[DFT-r2SCAN] Co3Pt2Ni3 (space group R-3m): net magnetic moment μ = 1.13 μB per atom
[vdW-DF-C09] Ag2TeCl6 (space group R-3, no. 148), biaxially strained by -0.5% in the (11-20) plane: theoretical direct gap Eg,dir = 2.466 eV
[DFT (LDA)] Mg3Pb4S3Se4 (space group R3m, no. 160): theoretical direct gap Eg,dir = 0.744 eV
[DFT-r2SCAN] Ta5Cr4 (space group I4/mmm, no. 139): DOS within ~0.2 eV of EF = 0.809 states/eV per atom